First-principles data

r2SCAN+rVV10 run on bare W(110) surface, reaction HfCp2Me2 → Hf(C5H5)2Me* + Me* (HfCp2Me2 = bis(cyclopentadienyl)dimethylhafnium) at a full inhibitor layer of aniline (bound by aniline → C6H6N* + ½ H2; 2.7 per nm²), less one molecule per cell,, 1.48 nm² periodic slab model finished: Bader charge of the reacting Hf atom at the transition state = 2.00 e, Bader charge of the reacting C atom at the transition state = -0.41 e
r2SCAN+rVV10 run on aminated monoclinic HfO2(001), with 3.8 bridging NH2 and 3.8 bridging OH per nm², reaction MoOCl4 → MoOCl3* + Cl*, 1.06 nm² cell (remark: the saddle may be that of another motion; the slab has a lower form) finished: Bader charge of the reacting Hf atom at the transition state = 2.67 e, Bader charge of the reacting O atom at the transition state = -1.19 e, Bader charge of the reacting Mo atom at the transition state = 2.45 e, Bader charge of the reacting Cl atom at the transition state = -0.59 e
r2SCAN+rVV10 run on bare Ru(0001) surface, reaction HfCl4 → HfCl3* + Cl* at a full inhibitor layer of CF3C2H4SH (bound by CF3C2H4SH → C3H4SF3* + ½ H2; 5.7 per nm²), less one molecule per cell,, 1.57 nm² periodic slab model (remark: the inhibitors move aside, over an unknown barrier; the reference layer relaxed to a lower form) finished: Bader charge of the reacting Hf atom at the transition state = 2.18 e, Bader charge of the reacting Cl atom at the transition state = -0.56 e
r2SCAN+rVV10 run on bare Ir(111), reaction HfCl4 → HfCl3* + Cl* at a full inhibitor layer of butanethiol (bound by BuSH → C4H9S* + ½ H2; 5.7 per nm²), less one molecule per cell,, 1.59 nm² cell finished: Bader charge of the reacting Hf atom at the transition state = 2.24 e, Bader charge of the reacting Cl atom at the transition state = -0.45 e
r2SCAN+rVV10 run on amorphous MoO3 with an OH density of 4.1 nm⁻², as a model of native Mo oxide, reaction Hf(MeCp)2Me2 → HfC13H17* + CH3* (Hf(MeCp)2Me2 = dimethylbis(methylcyclopentadienyl)hafnium), 1.46 nm² periodic slab model (remark: its electronic state is in doubt; one patch of a glass that a learned potential made) finished: Bader charge of the reacting Hf atom at the transition state = 2.13 e, Bader charge of the reacting C atom at the transition state = -0.12 e